DFT results

When Sr3Mg3Zn8 (Immm, No. 71) is calculated with r2SCAN, the nearest neighbours (Zn–Zn) is 2.64 Å, the nearest neighbours (Mg–Zn) is 2.78 Å and the nearest neighbours (Sr–Zn) is 3.22 Å.
When SrMgAu2Si (I-4m2) is calculated with r2SCAN, the bulk modulus is 75 GPa.
We ran r2SCAN+U on Li7Co3Mn2O12 (C2/m, No. 12) and found that its mean electron effective mass is 6.60 m_e.
When Sr4NiZn3 (Pmm2, No. 25) is calculated with r2SCAN, the states at the Fermi level per eV per atom of its element (Sr 4d) is 0.71, the states at the Fermi level per eV per atom of its element (Ni 3d) is 0.40 and the states at the Fermi level per eV per atom of its element (Zn 3d) is 0.006.